- NaFePb2O6 in R3, rhombohedral: DFT (PBEsol) density of states within about 0.2 eV of the Fermi level 0.415 states/eV per atom, spin polarisation near the Fermi level -54.87 %, largest spin moment on one atom 1.504 μB
- Lu2CuAu in Fm-3m, cubic: r2SCAN+SOC density of states within about 0.2 eV of the Fermi level 0.462 states/eV per atom
- B19 VPt in Pmma, +1.6% uniaxial strain along [010], other dimensions held: DFT (PBEsol) density of states within about 0.2 eV of the Fermi level 0.985 states/eV per atom, mean Fermi velocity 3.094 10⁵ m/s, energy relative to the unstrained cell 5.872 meV/atom, uniaxial stress, positive in tension 8.262 GPa
- SrPt3Al2 in P6/mmm: DFT (r2SCAN) density of states within about 0.2 eV of the Fermi level 0.263 states/eV per atom
- Ba2Zn2Al in Immm, orthorhombic, using the Sr2Zn2Al cell parameters: hybrid DFT (HSE06) density of states within about 0.2 eV of the Fermi level 0.630 states/eV per atom
- Sr2CaLaIr in P4/mmm, tetragonal: revTPSS density of states within about 0.2 eV of the Fermi level 0.726 states/eV per atom
- face-centered cubic Pd: hybrid DFT (HSE06) density of states within about 0.2 eV of the Fermi level 1.523 states/eV per atom, mean Fermi velocity 3.719 10⁵ m/s
- TaAu3 in P4/mmm, tetragonal: DFT (LDA) density of states within about 0.2 eV of the Fermi level 0.548 states/eV per atom, mean Fermi velocity 6.448 10⁵ m/s
- Pd2PtAl in P4/mmm, tetragonal: HSE03 density of states within about 0.2 eV of the Fermi level 0.356 states/eV per atom, mean Fermi velocity 7.853 10⁵ m/s
- Y3LuCo4 in Cm, at 5 GPa: DFT (PBEsol) density of states within about 0.2 eV of the Fermi level 0.834 states/eV per atom
- VWAl in Cmcm, orthorhombic: hybrid DFT (HSE06) density of states within about 0.2 eV of the Fermi level 0.305 states/eV per atom
- EuInAlGe2 in P3m1, trigonal: WC (remark: doubtful) density of states within about 0.2 eV of the Fermi level 0.768 states/eV per atom
- La2RhNiB2N2 in P-4m2: DFT (PBEsol) density of states within about 0.2 eV of the Fermi level 0.282 states/eV per atom, shear modulus (Hill average) 77.49 GPa, Young's modulus (Hill average) 202.7 GPa, elastic constant C11 252.4 GPa, elastic constant C12 137.6 GPa, elastic constant C13 128.7 GPa
- C15 TaV2, +1.6% biaxial strain in (111), no Poisson relaxation: SCAN+rVV10 density of states within about 0.2 eV of the Fermi level 1.544 states/eV per atom, energy relative to the unstrained cell 10.23 meV/atom, mean in-plane stress, positive in tension 7.451 GPa
- Ti3S2Se4 in P-3m1, trigonal: optB86b-vdW density of states within about 0.2 eV of the Fermi level 0.310 states/eV per atom
- PtTe in R-3m, rhombohedral: rVV10 density of states within about 0.2 eV of the Fermi level 0.510 states/eV per atom, mean Fermi velocity 7.454 10⁵ m/s
- Ga3N2As in P3m1: WC density of states within about 0.2 eV of the Fermi level 0.114 states/eV per atom
- MgYSn2 in P4/mmm, tetragonal, +1.5% shear deformation between [001] and [110]: DFT (r2SCAN) density of states within about 0.2 eV of the Fermi level 0.434 states/eV per atom, mean Fermi velocity 7.472 10⁵ m/s, energy relative to the unstrained cell 0.446 meV/atom, shear stress 0.399 GPa
- AlB2-type ZrB2, biaxial ε_∥ = -1%, (10-10) plane: DFT (PBEsol) density of states within about 0.2 eV of the Fermi level 0.102 states/eV per atom, energy relative to the unstrained cell 4.019 meV/atom, mean in-plane stress, positive in tension -6.504 GPa
- WPt5 in P-62m, hexagonal, at 6 GPa: DFT (r2SCAN) density of states within about 0.2 eV of the Fermi level 1.011 states/eV per atom
- Ti2TaWC4 in P2/m, monoclinic: N12-SX density of states within about 0.2 eV of the Fermi level 0.229 states/eV per atom
- Ru2Al3 in I4/mmm, tetragonal: AM05 density of states within about 0.2 eV of the Fermi level 0.289 states/eV per atom
- Nb6Cr in C2/m, monoclinic, uniaxial [100] strain of +0.5%: r2SCAN+rVV10 density of states within about 0.2 eV of the Fermi level 1.211 states/eV per atom, energy relative to the unstrained cell 0.110 meV/atom, uniaxial stress, positive in tension 0.335 GPa
- BaPtAu4 in Cmmm, orthorhombic: SCAN+rVV10 density of states within about 0.2 eV of the Fermi level 0.274 states/eV per atom